Calculated properties

hexagonal CuLaAs (P6$_{3}$/mmc, #194); r²SCAN; mean Bader basin volume (La) 22.7 Å³; mean Bader basin volume (Cu) 16.8 Å³; mean Bader basin volume (As) 24.9 Å³
tetragonal Zr$_{2}$ScAs$_{2}$ (P4/mbm, #127); r²SCAN; mean Bader basin volume (Sc) 13.0 Å³; mean Bader basin volume (Zr) 17.3 Å³; mean Bader basin volume (As) 24.9 Å³
trigonal Ga$_{6}$CuPd$_{2}$ (P$\bar{3}$m1, #164); r²SCAN; mean Bader basin volume (Pd) 20.3 Å³; mean Bader basin volume (Cu) 15.0 Å³; mean Bader basin volume (Ga) 15.9 Å³
monoclinic Zn$_{4}$Rh$_{2}$Mg$_{3}$ (C2/m, #12); r²SCAN; mean Bader basin volume (Mg) 5.6 Å³; mean Bader basin volume (Rh) 24.4 Å³; mean Bader basin volume (Zn) 17.0 Å³
rhombohedral CoLa$_{7}$Cl$_{12}$ (R$\bar{3}$, #148); r²SCAN+rVV10; mean Bader basin volume (La) 23.9 Å³; mean Bader basin volume (Co) 29.8 Å³; mean Bader basin volume (Cl) 35.6 Å³
tetragonal CdZnS$_{4}$C$_{4}$N$_{4}$ (I$\bar{4}$, #82); r²SCAN; mean Bader basin volume (Cd) 19.8 Å³; mean Bader basin volume (Zn) 11.2 Å³; mean Bader basin volume (C) 11.5 Å³; mean Bader basin volume (N) 20.4 Å³; mean Bader basin volume (S) 30.1 Å³
Ti2Co3Ga (P-3m1); r²SCAN; mean Bader basin volume (Ti) 9.4 Å³; mean Bader basin volume (Co) 14.5 Å³; mean Bader basin volume (Ga) 13.2 Å³
TiSnS2 (P3m1); r²SCAN+rVV10; mean Bader basin volume (Ti) 8.9 Å³; mean Bader basin volume (Sn) 27.3 Å³; mean Bader basin volume (S) 23.2 Å³
rhombohedral NaSbTe$_{2}$ (R$\bar{3}$m, #166); r²SCAN+rVV10; mean Bader basin volume (Na) 10.2 Å³; mean Bader basin volume (Sb) 25.0 Å³; mean Bader basin volume (Te) 44.4 Å³
orthorhombic In$_{5}$Pt$_{4}$La$_{2}$ (Fmmm, #69); r²SCAN; mean Bader basin volume (La) 23.8 Å³; mean Bader basin volume (Pt) 25.4 Å³; mean Bader basin volume (In) 20.4 Å³
orthorhombic Ag$_{2}$GeSiSe$_{4}$ (Pmn2$_{1}$, #31); r²SCAN+rVV10; mean Bader basin volume (Ag) 22.5 Å³; mean Bader basin volume (Ge) 22.0 Å³; mean Bader basin volume (Si) 9.0 Å³; mean Bader basin volume (Se) 30.1 Å³
NbFe4Ga (F-43m); r²SCAN; mean Bader basin volume (Nb) 14.6 Å³; mean Bader basin volume (Fe) 12.3 Å³; mean Bader basin volume (Ga) 14.5 Å³
rhombohedral Al$_{4}$Ga$_{2}$Zn (R$\bar{3}$m, #166); r²SCAN; mean Bader basin volume (Zn) 16.9 Å³; mean Bader basin volume (Ga) 18.4 Å³; mean Bader basin volume (Al) 14.6 Å³
orthorhombic KRbAs$_{3}$ (Fmmm, #69); r²SCAN+rVV10; mean Bader basin volume (Rb) 30.8 Å³; mean Bader basin volume (K) 22.1 Å³; mean Bader basin volume (As) 36.9 Å³
tetragonal GeS (P4$_{2}$/mnm, #136); r²SCAN; mean Bader basin volume (Ge) 17.5 Å³; mean Bader basin volume (S) 24.2 Å³
Ni4SiB (Pnma); r²SCAN; mean Bader basin volume (Ni) 10.1 Å³; mean Bader basin volume (Si) 10.5 Å³; mean Bader basin volume (B) 7.2 Å³
orthorhombic Mo$_{5}$Ta (Cmmm, #65); r²SCAN; mean Bader basin volume (Ta) 15.0 Å³; mean Bader basin volume (Mo) 16.2 Å³
orthorhombic ZnSn$_{2}$O$_{10}$P$_{2}$ (Fdd2, #43); r²SCAN; mean Bader basin volume (Zn) 11.2 Å³; mean Bader basin volume (Sn) 10.0 Å³; mean Bader basin volume (P) 2.8 Å³; mean Bader basin volume (O) 14.9 Å³
Ba8PdAu2P (P2/m); r²SCAN; mean Bader basin volume (Ba) 44.9 Å³; mean Bader basin volume (Pd) 50.7 Å³; mean Bader basin volume (Au) 57.5 Å³; mean Bader basin volume (P) 46.0 Å³
monoclinic Ga$_{5}$Ni$_{2}$Zr$_{4}$ (P2/m, #10); r²SCAN; mean Bader basin volume (Zr) 14.9 Å³; mean Bader basin volume (Ni) 15.9 Å³; mean Bader basin volume (Ga) 19.7 Å³
orthorhombic CsI$_{2}$Br (Pnma, #62); r²SCAN+rVV10; mean Bader basin volume (Cs) 38.2 Å³; mean Bader basin volume (I) 45.6 Å³; mean Bader basin volume (Br) 40.5 Å³
V6PtAu (Pm-3); r²SCAN; mean Bader basin volume (V) 11.3 Å³; mean Bader basin volume (Pt) 23.0 Å³; mean Bader basin volume (Au) 22.5 Å³
RbWF6 (P-1); r²SCAN+U; mean Bader basin volume (Rb) 25.5 Å³; mean Bader basin volume (W) 9.4 Å³; mean Bader basin volume (F) 15.6 Å³
orthorhombic VK$_{3}$Te$_{2}$Se$_{2}$ (Fmm2, #42); r²SCAN+rVV10; mean Bader basin volume (K) 22.8 Å³; mean Bader basin volume (V) 11.8 Å³; mean Bader basin volume (Te) 52.9 Å³; mean Bader basin volume (Se) 42.6 Å³